NiCuAl$_2$ (R3m) by HISS (remark: doubtful) -> average v$_F$ 8.402 10⁵ m/s
NiAs-type TiSe, +2% biaxial strain in (11-20), no Poisson relaxation by rVV10 (remark: doubtful) -> average v$_F$ 2.183 10⁵ m/s
AgAl (Cmcm) by PBEsol (remark: doubtful) -> average v$_F$ 10.79 10⁵ m/s
MgAg$_2$Sn (P4/mmm) by HISS (remark: doubtful) -> average v$_F$ 12.15 10⁵ m/s
hcp Al, under uniaxial strain of +1.6% in the [0001] direction, other dimensions fixed by HSE06 -> average v$_F$ 16.46 10⁵ m/s, uniaxial stress (tension positive) 2.578 GPa
Ti$_3$Al (Pm-3m), in the Ti$_3$In lattice by PBEsol (remark: doubtful) -> average v$_F$ 1.586 10⁵ m/s
IrPt$_3$ (Pm-3m), in the IrRh$_3$ lattice by r2SCAN (remark: doubtful) -> average v$_F$ 4.134 10⁵ m/s
Mn$_2$AlGe (I4mm), +2% [110] uniaxial strain by optPBE-vdW -> average v$_F$ 1.810 10⁵ m/s, strain energy E$_s$ 3.649 meV atom⁻¹, uniaxial stress (tension positive) 4.412 GPa
CaCuB (P-6m2) by PBEsol (remark: doubtful) -> average v$_F$ 4.724 10⁵ m/s, ρλ figure of merit for c-axis transport 16.72 10⁻¹⁶ Ω m²
ZrGa$_2$ (P6/mmm), under +1.5% shear between [0001] and [11-20] by LDA (remark: doubtful) -> average v$_F$ 4.786 10⁵ m/s
TaAgCo$_2$ (P4/mmm) by rSCAN (remark: doubtful) -> average v$_F$ 2.780 10⁵ m/s
Ca2Au (I4/mmm), on the lattice of Ca2Rh by LDA -> average v$_F$ 5.261 10⁵ m/s
Ba$_3$Sr (Cmmm) by PBEsol (remark: doubtful) -> average v$_F$ 2.765 10⁵ m/s
Ba$_2$GaAl (R3m), +1.5% isotropic strain within the (0001) plane by SCAN (remark: doubtful) -> average v$_F$ 2.544 10⁵ m/s
CuAuIn$_2$ (P4/mmm), pressure: 10 GPa by r2SCAN-L (remark: doubtful) -> average v$_F$ 10.08 10⁵ m/s
Ba2SrMg (P4/mmm), on the lattice of Ba2SrZn by WC (remark: doubtful) -> average v$_F$ 2.307 10⁵ m/s
TiTaWGa (F-43m), in the TiTaWAl lattice by SCAN+rVV10 (remark: doubtful) -> average v$_F$ 1.948 10⁵ m/s
Ti$_2$ZrC (C2/m) by MS-B86bl (remark: doubtful) -> average v$_F$ 2.281 10⁵ m/s
Sr$_2$CuSi (R3m), in the Sr$_2$CuGa lattice by LDA (remark: doubtful) -> average v$_F$ 2.407 10⁵ m/s
MgPt$_2$In (P4/mmm) by HSE06 (remark: doubtful) -> average v$_F$ 11.55 10⁵ m/s
SrRhP (P-6m2) by PBEsol (remark: doubtful) -> average v$_F$ 3.649 10⁵ m/s
La$_3$Ge (Pm-3m), in the La$_3$Sn lattice by WC (remark: doubtful) -> average v$_F$ 3.341 10⁵ m/s
ZrSn (Cmcm) by WC (remark: doubtful) -> average v$_F$ 3.475 10⁵ m/s
Ca$_3$Mg (P-6m2) by LDA (remark: doubtful) -> average v$_F$ 2.504 10⁵ m/s
Hf$_2$ZrRh (P4/mmm) by r2SCAN (remark: doubtful) -> average v$_F$ 3.186 10⁵ m/s
Pd$_3$Cu (I4/mmm) by PBEsol -> average v$_F$ 2.375 10⁵ m/s, direction-averaged Drude plasma frequency 5.040 eV, in-plane Drude plasma frequency 5.436 eV, Drude plasma energy ħω_p along the c axis 4.135 eV, mean ρ$_0$ × λ over crystal directions 7.404 10⁻¹⁶ Ω m², bulk resistivity × MFP, basal plane 6.713 10⁻¹⁶ Ω m²
CuSe (Pmmn) by HSE12s (remark: doubtful) -> average v$_F$ 6.333 10⁵ m/s
SnTe (P4$_2$/mmc), in the PtTe lattice by mTASK -> average v$_F$ 8.363 10⁵ m/s
Ta2RhRu (P4/mmm) by LDA (remark: doubtful) -> average v$_F$ 3.704 10⁵ m/s
TaCu2Al (P4/mmm), on the lattice of TaCo2Al by MGGAC -> average v$_F$ 6.300 10⁵ m/s
Rh$_2$CuV (Fm-3m) by r2SCAN+SOC -> average v$_F$ 2.762 10⁵ m/s
LaNi$_2$Si (R-3m) by PBEsol -> average v$_F$ 4.233 10⁵ m/s, direction-averaged Drude plasma frequency 4.938 eV, in-plane Drude plasma frequency 5.557 eV, Drude plasma energy ħω_p along the c axis 3.377 eV, mean ρ$_0$ × λ over crystal directions 11.05 10⁻¹⁶ Ω m², bulk resistivity × MFP, basal plane 8.776 10⁻¹⁶ Ω m²